First-principles data

amorphous Si3N4 with 4.3 NH2 and 4.3 NH per nm², tricarbonyl(trimethylenemethane)ruthenium adsorbed on a full inhibitor layer of HCOOH (bound by HCOOH + NH2* → CHO2* + NH3; 4.3 per nm²), less one molecule per cell,, 1.16 nm² cell, gas at 10 Pa by transition-state theory on r2SCAN+rVV10 (remark: not checked against measurements; one patch of a glass that a learned potential made; the slab has a lower form; with estimated vibrations) → log10 of the fractional coverage of physisorbed or chemisorbed intact molecules in equilibrium with the gas at 250 °C, not counting reactions -8.1
disordered RuO2 layer on Ru(0001), with 3.8 OH per nm² (a model of ruthenium's native oxide), tricarbonyl(trimethylenemethane)ruthenium adsorbed on a full inhibitor layer of aniline (bound by aniline + OH* → C6H6N* + H2O; 3.8 per nm²), less one molecule per cell,, 1.57 nm² cell, gas at 10 Pa by transition-state theory on optB88-vdW//r2SCAN+rVV10 (remark: not checked against measurements; its electronic state is in doubt; one patch of a glass that a learned potential made; with estimated vibrations) → log10 of the fractional coverage of physisorbed or chemisorbed intact molecules in equilibrium with the gas at 250 °C, not counting reactions -3.6
hydroxylated monoclinic ZrO₂(-111) with 4.5 bridging OH nm⁻², MoCl5 adsorbed, 1.33 nm² slab cell, gas phase at 10 Pa by transition-state theory on HSE06-D3(BJ)//r2SCAN+rVV10 (remark: not checked against measurements; includes a rearrangement of the surface) → log10 of the fractional coverage of physisorbed or chemisorbed intact molecules in equilibrium with the gas at 250 °C, not counting reactions 0.0
TiN(100) (clean surface), dicarbonyl(methylcyclopentadienyl)(nitrosyl)molybdenum adsorbed on a full inhibitor layer of bis(dimethylamino)dimethylsilane (bound by SiMe2(NMe2)2 → SiC4H12N* + C2H6N*; 1.1 per nm²), less one molecule per cell,, 1.78 nm² slab cell, gas phase at 10 Pa by transition-state theory on rev-vdW-DF2//r2SCAN+rVV10 (remark: not checked against measurements; its electronic state is in doubt; with estimated vibrations) → log10 of the fractional coverage of physisorbed or chemisorbed intact molecules in equilibrium with the gas at 250 °C, not counting reactions 0.0